Computed values

rVV10 run on Sr2CuZn (R3m) finished: density of states within about 0.2 eV of the Fermi energy = 0.672 states/eV per atom, average Fermi velocity = 4.952 10⁵ m/s, G_Hill = 9.60 GPa, Young's modulus (Voigt–Reuss–Hill average) = 25.26 GPa, c11 = 44.89 GPa, c12 = 21.38 GPa
HSE06 run on TaTiSi₂P₂ (No. 99) finished: density of states within about 0.2 eV of the Fermi energy = 0.190 states/eV per atom